Relaxed structures from a DFT study of Mg substituting for Al at the Σ5 (310)[001] symmetric tilt grain boundary in CsCl-type IrAl

They can include metastable forms and reference structures, such as a clean host or a free molecule. Learned potentials proposed many of the starting structures, and made any amorphous part.

A periodic cell (Al77Ir78Mg), relaxed in r2SCAN with the first 24 atoms held:
156
Lattice="8.9808 0 0 0 9.4666 0 0 0 25.6128" pbc="T T T"
Al 1.497 4.186 0
Al 4.49 4.186 0
Al 7.484 4.186 0
Ir 0 9.082 0
Ir 2.994 9.082 0
Ir 5.987 9.082 0
Al 1.497 1.358 1.299
Al 4.49 1.358 1.299
Al 7.484 1.358 1.299
Ir 0 6.044 1.29
Ir 2.994 6.044 1.29
Ir 5.987 6.044 1.29
Al 1.497 7.976 1.957
Al 4.49 7.976 1.957
Al 7.484 7.976 1.957
Al 1.497 7.976 23.656
Al 4.49 7.976 23.656
Al 7.484 7.976 23.656
Al 1.497 1.358 24.313
Al 4.49 1.358 24.313
Al 7.484 1.358 24.313
Ir 0 6.044 24.323
Ir 2.994 6.044 24.323
Ir 5.987 6.044 24.323
Ir 0.001 3.262 2.09
Ir 2.995 3.262 2.09
Ir 5.988 3.262 2.09
Ir 0 0.393 3.079
Ir 2.994 0.393 3.079
Ir 5.988 0.394 3.08
Al 1.497 5.179 3.084
Al 4.491 5.179 3.085
Al 7.484 5.179 3.085
Al 1.498 2.36 3.994
Al 4.492 2.361 3.994
Al 7.484 2.361 3.994
Ir 0 7.09 4.048
Ir 2.994 7.09 4.048
Ir 5.987 7.09 4.049
Ir 0 4.242 4.988
Ir 2.994 4.242 4.988
Ir 5.988 4.242 4.991
Al 1.497 8.956 4.982
Al 4.49 8.957 4.982
Al 7.485 8.957 4.982
Ir 0.001 1.408 5.896
Ir 2.994 1.408 5.896
Ir 5.988 1.408 5.9
Al 1.497 6.157 5.915
Al 4.489 6.157 5.916
Al 7.486 6.157 5.916
Al 1.498 3.307 6.887
Al 4.49 3.306 6.887
Al 7.486 3.306 6.887
Ir 0.001 8.058 6.9
Ir 2.994 8.058 6.9
Ir 5.988 8.058 6.9
Al 1.498 0.51 7.819
Al 4.49 0.511 7.82
Al 7.487 0.511 7.82
Ir 0.003 5.217 7.803
Ir 2.992 5.217 7.803
Ir 5.988 5.221 7.806
Ir 0.003 2.376 8.749
Ir 2.992 2.376 8.749
Ir 5.988 2.375 8.753
Al 1.497 7.104 8.802
Al 4.496 7.107 8.8
Al 7.48 7.107 8.8
Al 1.498 4.288 9.748
Al 4.492 4.282 9.718
Al 7.484 4.282 9.718
Ir 0.001 9.076 9.721
Ir 2.994 9.076 9.721
Ir 5.988 9.072 9.723
Ir 3.024 6.212 10.663
Ir 5.988 6.201 10.709
Ir 8.951 6.211 10.663
Al 1.498 1.492 10.848
Al 4.492 1.487 10.842
Al 7.485 1.487 10.842
Ir 3.016 3.401 11.524
Ir 5.988 3.421 11.519
Ir 8.961 3.401 11.524
Al 1.498 8.098 11.5
Al 4.489 8.106 11.507
Al 7.488 8.106 11.507
Ir 0.001 0.39 12.806
Ir 2.998 0.39 12.806
Ir 5.99 0.389 12.806
Al 4.487 5.277 12.807
Al 7.491 5.277 12.807
Mg 1.498 5.351 12.807
Ir 3.016 3.404 14.091
Ir 5.988 3.425 14.096
Ir 8.96 3.404 14.091
Al 1.498 8.1 14.114
Al 4.489 8.109 14.108
Al 7.488 8.109 14.108
Al 1.498 1.494 14.763
Al 4.492 1.489 14.769
Al 7.485 1.489 14.769
Ir 5.988 6.205 14.905
Ir 3.024 6.216 14.951
Ir 8.952 6.215 14.951
Al 1.498 4.291 15.867
Al 4.492 4.285 15.897
Al 7.484 4.285 15.897
Ir 0.001 9.08 15.892
Ir 2.994 9.08 15.893
Ir 5.988 9.076 15.891
Al 1.498 7.106 16.811
Al 4.496 7.109 16.814
Al 7.48 7.109 16.814
Ir 0.003 2.379 16.864
Ir 2.992 2.379 16.864
Ir 5.988 2.378 16.86
Al 1.498 0.512 17.795
Al 4.489 0.513 17.794
Al 7.487 0.513 17.794
Ir 0.003 5.219 17.811
Ir 2.993 5.219 17.811
Ir 5.988 5.223 17.808
Al 1.497 3.31 18.726
Al 4.489 3.309 18.727
Al 7.486 3.309 18.727
Ir 0.001 8.06 18.713
Ir 2.994 8.06 18.713
Ir 5.988 8.06 18.713
Ir 0.001 1.409 19.717
Ir 2.994 1.409 19.717
Ir 5.988 1.41 19.713
Al 1.497 6.158 19.698
Al 4.489 6.158 19.698
Al 7.486 6.158 19.698
Ir 0 4.243 20.625
Ir 2.993 4.243 20.625
Ir 5.987 4.243 20.622
Al 1.497 8.957 20.63
Al 4.49 8.958 20.63
Al 7.485 8.958 20.63
Al 1.497 2.361 21.619
Al 4.491 2.362 21.619
Al 7.484 2.362 21.619
Ir 0 7.09 21.565
Ir 2.994 7.09 21.565
Ir 5.987 7.091 21.564
Ir 0 0.392 22.534
Ir 2.994 0.392 22.534
Ir 5.987 0.393 22.533
Al 1.497 5.179 22.529
Al 4.491 5.178 22.528
Al 7.484 5.179 22.528
Ir 0 3.261 23.523
Ir 2.994 3.261 23.523
Ir 5.988 3.261 23.523

A periodic cell (Al77Ir78Mg), relaxed in r2SCAN with the first 24 atoms held:
156
Lattice="8.9808 0 0 0 9.4666 0 0 0 25.6128" pbc="T T T"
Al 1.497 4.186 0
Al 4.49 4.186 0
Al 7.484 4.186 0
Ir 0 9.082 0
Ir 2.994 9.082 0
Ir 5.987 9.082 0
Al 1.497 1.358 1.299
Al 4.49 1.358 1.299
Al 7.484 1.358 1.299
Ir 0 6.044 1.29
Ir 2.994 6.044 1.29
Ir 5.987 6.044 1.29
Al 1.497 7.976 1.957
Al 4.49 7.976 1.957
Al 7.484 7.976 1.957
Al 1.497 7.976 23.656
Al 4.49 7.976 23.656
Al 7.484 7.976 23.656
Al 1.497 1.358 24.313
Al 4.49 1.358 24.313
Al 7.484 1.358 24.313
Ir 0 6.044 24.323
Ir 2.994 6.044 24.323
Ir 5.987 6.044 24.323
Ir 0.001 3.26 2.092
Ir 2.994 3.26 2.092
Ir 5.988 3.259 2.091
Ir 0 0.389 3.079
Ir 2.994 0.389 3.08
Ir 5.987 0.389 3.081
Al 1.497 5.175 3.084
Al 4.491 5.175 3.085
Al 7.484 5.175 3.084
Al 1.497 2.353 3.996
Al 4.492 2.353 3.997
Al 7.484 2.353 3.996
Ir 0 7.083 4.046
Ir 2.994 7.083 4.046
Ir 5.987 7.084 4.049
Ir 0 4.233 4.989
Ir 2.994 4.233 4.989
Ir 5.988 4.233 4.992
Al 1.497 8.946 4.984
Al 4.49 8.946 4.986
Al 7.485 8.946 4.986
Ir 0.001 1.397 5.898
Ir 2.994 1.397 5.899
Ir 5.988 1.397 5.902
Al 1.497 6.147 5.916
Al 4.49 6.148 5.916
Al 7.485 6.148 5.916
Al 1.498 3.294 6.888
Al 4.489 3.294 6.889
Al 7.486 3.294 6.889
Ir 0.003 8.039 6.895
Ir 2.992 8.038 6.895
Ir 5.988 8.043 6.903
Al 1.498 0.49 7.82
Al 4.488 0.489 7.824
Al 7.488 0.489 7.824
Ir 0.003 5.207 7.803
Ir 2.993 5.207 7.802
Ir 5.988 5.207 7.808
Ir 0.002 2.359 8.751
Ir 2.993 2.359 8.751
Ir 5.988 2.357 8.753
Al 1.498 7.088 8.839
Al 4.49 7.089 8.81
Al 7.486 7.089 8.81
Al 1.498 4.26 9.723
Al 4.495 4.261 9.718
Al 7.482 4.261 9.718
Ir 3.006 9.054 9.698
Ir 5.988 9.053 9.729
Ir 8.97 9.054 9.698
Ir 3.033 6.13 10.69
Ir 8.944 6.131 10.691
Ir 5.988 6.186 10.715
Al 4.488 1.462 10.84
Al 7.489 1.462 10.84
Al 1.498 1.443 10.853
Ir 2.997 3.379 11.519
Ir 5.988 3.399 11.518
Ir 8.98 3.379 11.519
Al 4.472 8.104 11.501
Al 7.505 8.104 11.501
Mg 1.498 8.053 11.587
Ir 5.99 0.4 12.806
Al 1.499 5.248 12.777
Al 4.485 5.281 12.793
Al 7.493 5.281 12.793
Ir 3.019 0.475 12.869
Ir 8.961 0.476 12.869
Ir 2.996 3.447 14.097
Ir 5.988 3.45 14.092
Ir 8.98 3.447 14.097
Al 4.486 8.145 14.101
Al 7.491 8.145 14.101
Al 1.498 8.193 14.155
Al 1.498 1.524 14.782
Al 4.501 1.516 14.771
Al 7.476 1.516 14.771
Ir 0.006 6.24 14.882
Ir 2.989 6.239 14.882
Ir 5.988 6.233 14.889
Al 1.498 4.319 15.888
Al 4.49 4.321 15.888
Al 7.486 4.321 15.888
Ir 3.004 9.099 15.912
Ir 5.988 9.095 15.892
Ir 8.973 9.099 15.911
Al 1.498 7.126 16.801
Al 4.491 7.123 16.795
Al 7.486 7.123 16.795
Ir 0 2.403 16.861
Ir 2.996 2.403 16.861
Ir 5.988 2.403 16.857
Al 1.498 0.533 17.8
Al 4.496 0.533 17.799
Al 7.48 0.533 17.799
Ir 0.002 5.245 17.8
Ir 2.994 5.245 17.8
Ir 5.989 5.244 17.8
Al 1.498 3.328 18.725
Al 4.491 3.328 18.725
Al 7.485 3.328 18.725
Ir 0 8.075 18.71
Ir 2.995 8.075 18.71
Ir 5.988 8.074 18.708
Ir 0 1.425 19.714
Ir 2.995 1.426 19.714
Ir 5.988 1.426 19.713
Al 1.497 6.174 19.696
Al 4.491 6.174 19.695
Al 7.485 6.174 19.695
Ir 0 4.256 20.62
Ir 2.993 4.256 20.62
Ir 5.987 4.256 20.619
Al 1.497 8.968 20.627
Al 4.491 8.968 20.627
Al 7.484 8.968 20.627
Al 1.497 2.371 21.619
Al 4.491 2.371 21.619
Al 7.485 2.371 21.619
Ir 0 7.099 21.563
Ir 2.994 7.099 21.563
Ir 5.987 7.099 21.563
Ir 0 0.399 22.531
Ir 2.994 0.399 22.531
Ir 5.987 0.399 22.53
Al 1.497 5.185 22.527
Al 4.491 5.185 22.526
Al 7.484 5.185 22.527
Ir 0.001 3.264 23.523
Ir 2.994 3.264 23.523
Ir 5.988 3.264 23.522

A periodic cell (Al77Ir78Mg), relaxed in r2SCAN with the first 24 atoms held:
156
Lattice="8.9808 0 0 0 9.4666 0 0 0 25.6128" pbc="T T T"
Al 1.497 4.186 0
Al 4.49 4.186 0
Al 7.484 4.186 0
Ir 0 9.082 0
Ir 2.994 9.082 0
Ir 5.987 9.082 0
Al 1.497 1.358 1.299
Al 4.49 1.358 1.299
Al 7.484 1.358 1.299
Ir 0 6.044 1.29
Ir 2.994 6.044 1.29
Ir 5.987 6.044 1.29
Al 1.497 7.976 1.957
Al 4.49 7.976 1.957
Al 7.484 7.976 1.957
Al 1.497 7.976 23.656
Al 4.49 7.976 23.656
Al 7.484 7.976 23.656
Al 1.497 1.358 24.313
Al 4.49 1.358 24.313
Al 7.484 1.358 24.313
Ir 0 6.044 24.323
Ir 2.994 6.044 24.323
Ir 5.987 6.044 24.323
Ir 0.001 3.264 2.091
Ir 2.995 3.264 2.091
Ir 5.988 3.264 2.092
Ir 0.001 0.398 3.079
Ir 2.994 0.398 3.079
Ir 5.988 0.398 3.08
Al 1.497 5.183 3.087
Al 4.49 5.183 3.087
Al 7.485 5.184 3.087
Al 1.498 2.367 3.997
Al 4.49 2.367 3.997
Al 7.486 2.367 3.997
Ir 0.001 7.098 4.046
Ir 2.994 7.098 4.046
Ir 5.988 7.098 4.048
Ir 0.001 4.251 4.993
Ir 2.994 4.251 4.993
Ir 5.988 4.253 4.994
Al 1.497 8.966 4.986
Al 4.49 8.966 4.985
Al 7.486 8.966 4.985
Ir 0.002 1.418 5.899
Ir 2.992 1.418 5.899
Ir 5.988 1.419 5.899
Al 1.498 6.171 5.916
Al 4.488 6.171 5.916
Al 7.488 6.171 5.916
Al 1.498 3.318 6.895
Al 4.492 3.318 6.89
Al 7.485 3.318 6.89
Ir 0.003 8.071 6.896
Ir 2.993 8.071 6.896
Ir 5.988 8.07 6.902
Al 1.498 0.534 7.845
Al 4.492 0.524 7.822
Al 7.485 0.524 7.822
Ir 0.002 5.241 7.808
Ir 2.994 5.241 7.808
Ir 5.988 5.24 7.807
Ir 3.014 2.405 8.746
Ir 8.963 2.405 8.746
Ir 5.988 2.388 8.757
Al 1.498 7.12 8.807
Al 4.493 7.122 8.809
Al 7.484 7.122 8.809
Al 1.498 4.282 9.731
Al 4.502 4.306 9.711
Al 7.475 4.306 9.711
Ir 3.017 9.06 9.706
Ir 5.988 9.087 9.729
Ir 8.96 9.06 9.706
Ir 0.002 6.223 10.703
Ir 2.994 6.223 10.703
Ir 5.988 6.215 10.72
Mg 1.498 1.494 10.889
Al 4.471 1.499 10.859
Al 7.507 1.499 10.86
Ir 5.989 3.422 11.515
Ir 3.032 3.5 11.537
Ir 8.945 3.5 11.537
Al 1.498 8.13 11.497
Al 4.491 8.122 11.509
Al 7.487 8.122 11.509
Ir 5.99 0.401 12.822
Al 1.499 5.288 12.804
Al 4.502 5.281 12.805
Al 7.476 5.281 12.805
Ir 3.023 0.334 12.874
Ir 8.957 0.334 12.874
Ir 0.003 3.407 14.098
Ir 2.992 3.406 14.098
Ir 5.988 3.407 14.097
Al 1.498 8.077 14.107
Al 4.498 8.087 14.11
Al 7.479 8.087 14.11
Al 1.498 1.472 14.762
Al 4.491 1.479 14.775
Al 7.486 1.479 14.775
Ir 0 6.18 14.907
Ir 2.994 6.18 14.907
Ir 5.987 6.186 14.902
Al 1.497 4.27 15.896
Al 4.49 4.268 15.894
Al 7.485 4.268 15.894
Ir 0.001 9.053 15.894
Ir 2.994 9.053 15.894
Ir 5.988 9.057 15.894
Al 1.497 7.091 16.805
Al 4.49 7.091 16.805
Al 7.485 7.091 16.805
Ir 0.002 2.361 16.862
Ir 2.993 2.361 16.862
Ir 5.988 2.362 16.861
Al 1.498 0.495 17.793
Al 4.49 0.497 17.794
Al 7.486 0.497 17.794
Ir 0.001 5.21 17.804
Ir 2.995 5.21 17.804
Ir 5.988 5.211 17.802
Al 1.497 3.298 18.727
Al 4.49 3.297 18.726
Al 7.485 3.297 18.726
Ir 0 8.047 18.71
Ir 2.994 8.047 18.71
Ir 5.988 8.047 18.71
Ir 0.001 1.4 19.713
Ir 2.994 1.4 19.713
Ir 5.988 1.4 19.712
Al 1.497 6.149 19.697
Al 4.491 6.149 19.697
Al 7.484 6.149 19.697
Ir 0 4.236 20.621
Ir 2.994 4.236 20.621
Ir 5.987 4.236 20.62
Al 1.497 8.949 20.628
Al 4.49 8.949 20.628
Al 7.484 8.949 20.628
Al 1.497 2.356 21.618
Al 4.491 2.356 21.617
Al 7.484 2.356 21.618
Ir 0 7.085 21.562
Ir 2.994 7.085 21.562
Ir 5.987 7.085 21.562
Ir 0 0.389 22.532
Ir 2.994 0.389 22.532
Ir 5.987 0.389 22.531
Al 1.497 5.176 22.529
Al 4.491 5.175 22.529
Al 7.484 5.175 22.529
Ir 0.001 3.259 23.521
Ir 2.994 3.259 23.52
Ir 5.988 3.259 23.521

A periodic cell (Al77Ir78Mg), relaxed in r2SCAN with the first 24 atoms held:
156
Lattice="8.9808 0 0 0 9.4666 0 0 0 25.6128" pbc="T T T"
Al 1.497 4.186 0
Al 4.49 4.186 0
Al 7.484 4.186 0
Ir 0 9.082 0
Ir 2.994 9.082 0
Ir 5.987 9.082 0
Al 1.497 1.358 1.299
Al 4.49 1.358 1.299
Al 7.484 1.358 1.299
Ir 0 6.044 1.29
Ir 2.994 6.044 1.29
Ir 5.987 6.044 1.29
Al 1.497 7.976 1.957
Al 4.49 7.976 1.957
Al 7.484 7.976 1.957
Al 1.497 7.976 23.656
Al 4.49 7.976 23.656
Al 7.484 7.976 23.656
Al 1.497 1.358 24.313
Al 4.49 1.358 24.313
Al 7.484 1.358 24.313
Ir 0 6.044 24.323
Ir 2.994 6.044 24.323
Ir 5.987 6.044 24.323
Ir 0.001 3.263 2.087
Ir 2.995 3.263 2.087
Ir 5.988 3.263 2.09
Ir 0 0.393 3.076
Ir 2.994 0.393 3.076
Ir 5.988 0.394 3.079
Al 1.497 5.18 3.086
Al 4.49 5.18 3.087
Al 7.485 5.18 3.086
Al 1.497 2.362 3.994
Al 4.49 2.362 3.994
Al 7.486 2.362 3.994
Ir 0 7.093 4.048
Ir 2.994 7.093 4.048
Ir 5.988 7.093 4.049
Ir 0.002 4.241 4.984
Ir 2.993 4.241 4.984
Ir 5.988 4.244 4.991
Al 1.497 8.959 4.986
Al 4.489 8.959 4.987
Al 7.486 8.959 4.987
Ir 0.002 1.412 5.892
Ir 2.993 1.412 5.892
Ir 5.988 1.411 5.897
Al 1.497 6.161 5.915
Al 4.493 6.161 5.915
Al 7.482 6.161 5.915
Al 1.498 3.314 6.907
Al 4.491 3.308 6.889
Al 7.485 3.308 6.889
Ir 0.002 8.064 6.903
Ir 2.994 8.064 6.903
Ir 5.988 8.059 6.904
Al 1.498 0.51 7.819
Al 4.492 0.509 7.816
Al 7.485 0.509 7.816
Ir 3.019 5.24 7.778
Ir 5.988 5.222 7.814
Ir 8.958 5.241 7.778
Ir 3.016 2.349 8.746
Ir 8.961 2.349 8.746
Ir 5.988 2.376 8.755
Al 1.498 7.084 8.822
Al 4.487 7.1 8.814
Al 7.489 7.1 8.814
Mg 1.498 4.299 9.715
Al 4.472 4.283 9.723
Al 7.506 4.283 9.723
Ir 0.002 9.064 9.724
Ir 2.994 9.064 9.724
Ir 5.989 9.069 9.721
Ir 5.988 6.196 10.71
Al 1.498 1.515 10.828
Al 4.494 1.486 10.836
Al 7.484 1.486 10.836
Ir 3.016 6.22 10.753
Ir 8.96 6.22 10.752
Ir 5.989 3.419 11.517
Al 1.499 8.121 11.506
Al 4.498 8.113 11.507
Al 7.481 8.114 11.507
Ir 3.027 3.397 11.559
Ir 8.951 3.397 11.559
Ir 0.003 0.398 12.806
Ir 2.996 0.397 12.806
Ir 5.99 0.391 12.806
Al 1.499 5.256 12.783
Al 4.498 5.274 12.808
Al 7.481 5.274 12.808
Ir 0 3.423 14.115
Ir 2.995 3.423 14.115
Ir 5.988 3.421 14.099
Al 1.498 8.112 14.104
Al 4.489 8.113 14.106
Al 7.487 8.113 14.106
Al 1.498 1.49 14.767
Al 4.492 1.489 14.766
Al 7.486 1.489 14.766
Ir 0.001 6.206 14.9
Ir 2.993 6.206 14.9
Ir 5.987 6.207 14.898
Al 1.498 4.291 15.903
Al 4.494 4.29 15.898
Al 7.482 4.29 15.898
Ir 0.001 9.074 15.89
Ir 2.994 9.074 15.89
Ir 5.988 9.074 15.89
Al 1.497 7.105 16.802
Al 4.49 7.105 16.802
Al 7.486 7.105 16.802
Ir 0.001 2.377 16.866
Ir 2.994 2.377 16.866
Ir 5.988 2.376 16.86
Al 1.498 0.51 17.795
Al 4.491 0.51 17.794
Al 7.485 0.51 17.794
Ir 0.001 5.224 17.806
Ir 2.995 5.224 17.806
Ir 5.988 5.225 17.804
Al 1.497 3.308 18.728
Al 4.491 3.308 18.727
Al 7.484 3.308 18.727
Ir 0 8.058 18.71
Ir 2.994 8.058 18.71
Ir 5.988 8.058 18.709
Ir 0 1.408 19.715
Ir 2.994 1.408 19.715
Ir 5.988 1.409 19.713
Al 1.497 6.159 19.698
Al 4.491 6.159 19.698
Al 7.484 6.159 19.698
Ir 0 4.243 20.622
Ir 2.994 4.243 20.622
Ir 5.987 4.243 20.621
Al 1.497 8.957 20.628
Al 4.491 8.957 20.628
Al 7.484 8.957 20.628
Al 1.497 2.361 21.619
Al 4.491 2.361 21.618
Al 7.484 2.361 21.618
Ir 0 7.09 21.563
Ir 2.994 7.09 21.563
Ir 5.987 7.09 21.563
Ir 0 0.392 22.533
Ir 2.994 0.392 22.532
Ir 5.987 0.392 22.532
Al 1.497 5.179 22.528
Al 4.491 5.179 22.528
Al 7.484 5.179 22.528
Ir 0.001 3.261 23.522
Ir 2.994 3.261 23.522
Ir 5.988 3.261 23.521

A slab (Al77Ir78Mg), relaxed in r2SCAN with the first 24 atoms held:
156
Lattice="8.9808 0 0 0 9.4666 0 0 0 38.58" pbc="T T F"
Al 1.499 7.913 16.852
Al 4.492 7.913 16.852
Al 7.486 7.913 16.852
Al 1.499 1.309 17.515
Al 4.492 1.309 17.515
Al 7.486 1.309 17.515
Ir 0.002 5.98 17.542
Ir 2.995 5.98 17.542
Ir 5.989 5.98 17.542
Al 1.499 4.112 18.808
Al 4.492 4.112 18.808
Al 7.486 4.112 18.808
Ir 0.002 9.014 18.815
Ir 2.995 9.014 18.815
Ir 5.989 9.014 18.815
Al 1.499 1.297 20.113
Al 4.492 1.297 20.113
Al 7.486 1.297 20.113
Ir 0.002 5.979 20.097
Ir 2.995 5.979 20.097
Ir 5.989 5.979 20.097
Al 1.499 7.908 20.777
Al 4.492 7.908 20.777
Al 7.486 7.908 20.777
Mg 1.5 5.153 6.216
Al 4.498 5.064 6.502
Al 7.482 5.064 6.502
Ir 3.013 3.233 7.353
Ir 5.991 3.241 7.357
Ir 8.969 3.232 7.353
Al 4.488 1.309 8.047
Al 7.491 1.308 8.047
Al 1.499 1.314 8.053
Ir 3.013 6.157 8.21
Ir 5.99 6.156 8.202
Ir 8.966 6.157 8.21
Al 1.499 4.286 9.053
Al 4.489 4.265 9.114
Al 7.49 4.265 9.114
Ir 0.001 8.998 9.114
Ir 2.993 8.998 9.114
Ir 5.987 8.995 9.116
Al 1.499 7.11 9.976
Al 4.486 7.111 9.98
Al 7.492 7.112 9.98
Ir 0.007 2.341 10.106
Ir 2.991 2.341 10.105
Ir 5.99 2.338 10.102
Al 1.498 0.417 10.931
Al 4.49 0.419 10.929
Al 7.488 0.419 10.929
Ir 0.007 5.183 11.032
Ir 2.99 5.183 11.032
Ir 5.989 5.189 11.03
Al 1.499 3.267 11.93
Al 4.492 3.267 11.93
Al 7.487 3.266 11.931
Ir 0.003 7.994 11.964
Ir 2.995 7.994 11.964
Ir 5.989 7.994 11.963
Ir 0.002 1.348 12.91
Ir 2.996 1.348 12.91
Ir 5.989 1.348 12.909
Al 1.499 6.11 12.903
Al 4.49 6.109 12.9
Al 7.488 6.11 12.9
Ir 0.002 4.193 13.836
Ir 2.996 4.193 13.836
Ir 5.989 4.193 13.835
Al 1.499 8.908 13.831
Al 4.493 8.908 13.829
Al 7.485 8.908 13.83
Al 1.499 2.3 14.801
Al 4.493 2.3 14.801
Al 7.485 2.3 14.801
Ir 0.002 7.037 14.795
Ir 2.995 7.037 14.795
Ir 5.989 7.037 14.793
Ir 0.002 0.339 15.744
Ir 2.996 0.339 15.744
Ir 5.989 0.339 15.744
Al 1.499 5.125 15.734
Al 4.492 5.126 15.733
Al 7.486 5.126 15.733
Ir 0.002 3.209 16.715
Ir 2.996 3.209 16.715
Ir 5.989 3.209 16.715
Ir 0.002 3.203 20.904
Ir 2.996 3.203 20.904
Ir 5.989 3.203 20.904
Ir 0.002 0.331 21.89
Ir 2.996 0.331 21.89
Ir 5.989 0.331 21.89
Al 1.499 5.121 21.896
Al 4.493 5.121 21.896
Al 7.486 5.121 21.896
Al 1.499 2.296 22.81
Al 4.493 2.296 22.81
Al 7.486 2.296 22.81
Ir 0.002 7.03 22.853
Ir 2.996 7.03 22.853
Ir 5.989 7.03 22.853
Ir 0.002 4.184 23.789
Ir 2.996 4.184 23.789
Ir 5.99 4.184 23.789
Al 1.499 8.891 23.808
Al 4.493 8.891 23.808
Al 7.486 8.891 23.808
Ir 0.003 1.347 24.708
Ir 2.996 1.347 24.708
Ir 5.99 1.347 24.708
Al 1.499 6.099 24.735
Al 4.493 6.099 24.735
Al 7.487 6.099 24.735
Al 1.5 3.261 25.683
Al 4.493 3.261 25.683
Al 7.487 3.261 25.683
Ir 0.003 7.983 25.703
Ir 2.996 7.982 25.703
Ir 5.99 7.982 25.703
Ir 0.003 5.152 26.606
Ir 2.997 5.152 26.606
Ir 5.99 5.152 26.605
Al 1.5 0.423 26.651
Al 4.494 0.423 26.651
Al 7.487 0.423 26.651
Ir 0.004 2.341 27.537
Ir 2.997 2.341 27.537
Ir 5.991 2.341 27.537
Al 1.5 7.04 27.661
Al 4.494 7.04 27.661
Al 7.487 7.04 27.661
Ir 0.004 8.968 28.494
Ir 2.997 8.968 28.495
Ir 5.991 8.968 28.494
Al 1.5 4.287 28.593
Al 4.494 4.287 28.593
Al 7.487 4.287 28.592
Al 1.5 1.417 29.471
Al 4.494 1.417 29.471
Al 7.488 1.417 29.471
Ir 0.003 6.164 29.475
Ir 2.996 6.164 29.475
Ir 5.99 6.164 29.475
Ir 0.004 3.306 30.368
Ir 2.998 3.307 30.368
Ir 5.991 3.306 30.368
Al 1.501 7.923 30.559
Al 4.494 7.923 30.559
Al 7.488 7.924 30.559
Ir 0.005 0.409 31.244
Ir 2.998 0.408 31.244
Ir 5.992 0.409 31.244
Al 1.501 2.237 32.083
Al 4.495 2.237 32.083
Al 7.488 2.237 32.083
